Simulation summary

## Zn solute at the fcc Ir Σ7 (321)[-111] STGB, substitutional solute on the Ir site, 3.62 atoms nm⁻²
r²SCAN results
shortest Zn-Ir contact: 2.48 Å
Q_Bader of solute Zn: 0.65 e
Δδ_n (normal expansion, relative to clean GB): 0.00 Å